DFT results

With r²SCAN+D3(BJ), we obtain for Ga2SeS in R3m an electron effective mass m* of 0.40 mₑ.

Calculations on a neutral Al vacancy in ScIn2AlN4 in P3m1 (32-atom cell) with TASK yield a total spin magnetic moment of the cell of 3 μB and a maximum spin magnetic moment on a single atom of 0.587 μB.

With TM, we obtain for SrAu<sub>2</sub>Ag<sub>2</sub> in #139 a density of states within about 0.4 eV of the Fermi energy of 0.349 states/eV per atom.

With WC, we obtain for the (110) face of Ni (d<sub>slab</sub> = 7.3 Å) (remark: doubtful: it includes the strain energy of another functional's geometry) an E<sub>surf</sub> of 2.7 J/m2. Experimentally, Ni (Fm-3m) has a mean surface energy of 1.81 J/m² (at the melting point).

Calculations on the neutral bismuth vacancy in Sc<sub>4</sub>BiSe<sub>2</sub> in #11 (28-atom host supercell) with r2SCAN yield a mean outward displacement of first-shell atoms from the defect site of -0.222 Å and a largest displacement of a host atom of 0.652 Å.

With HSE06, we obtain for the (110) face of Mo<sub>5</sub>Pt<sub>4</sub> in #139 (d<sub>slab</sub> = 17.7 Å) a calculated band gap of 0.0 eV.

With TASK, we obtain for a nickel-for-copper substitution in CuBC<sub>4</sub>N<sub>4</sub> in #215 (1 in every 4 substituted) a total spin magnetic moment of the cell of 1.005 μB and a maximum spin magnetic moment on a single atom of 1.040 μB.

With HSE06, we obtain for CdZnHg<sub>2</sub>Se<sub>3</sub>Te in #8 a harmonic average of the effective mass of holes over crystal directions of 0.161 mₑ and an energy relative to the composition-weighted average of CdHg<sub>3</sub>Se<sub>3</sub>Te and CdZn<sub>3</sub>Se<sub>3</sub>Te in their R3m forms of 2.117 meV/atom.

With r2SCAN, we obtain for Y<sub>2</sub>Nb<sub>2</sub>C<sub>3</sub> in #2 a density of states within about 0.4 eV of the Fermi energy of 0.422 states/eV per atom.

With r2SCAN, we obtain for Cd substituting for Ag in Rb5AgO2Te in P4/mmm (1 in 4) a calculated max. energy gap near E<sub>F</sub> of 1.094 eV and a calculated gap between the highest occupied and lowest unoccupied levels of 0.000 eV.

With PET-OMat-S (machine-learned potential), we obtain for the (101) face of HfTi<sub>2</sub>Si<sub>2</sub> in #127 (d<sub>slab</sub> = 9.0 Å) an E<sub>surf</sub> of 2.3 J/m2.

With r²SCAN+rVV10, we obtain for a platinum-for-silver substitution in AgGeTaO<sub>5</sub> in #15 (1 in every 4 substituted) (remark: doubtful: it includes the strain energy of another functional's geometry) a substitution energy E<sub>sub</sub> of 2.9 eV.

With PBEsol, we obtain for Mg substituting for Na in NaAgF6 in R-3 (1 in 4) a substitution energy E<sub>sub</sub> of -3.5 eV.

With HSE06, we obtain for a tantalum-for-gallium substitution in hexagonal YGaO<sub>3</sub> in #185 (1 in every 6 substituted) a substitution energy E<sub>sub</sub> of -0.6 eV.

With r2SCAN, we obtain for a germanium-for-gallium substitution in La<sub>5</sub>Ru<sub>3</sub>Ga<sub>2</sub> in #199 (1 in every 8 substituted) a cell parameter a of 9.902 Å, an average bond length at the dopant site (3 nearest neighbors) of 2.622 Å and a volumetric strain based on volume per atom of -0.006 %.

Calculations on a (001) surface slab of ScTiSi (slab thickness of about 7 Å, indexed in the ordered cell, Sc atoms nearest the surface replaced with Zr) with PBEsol yield a calculated band gap of 0.0 eV.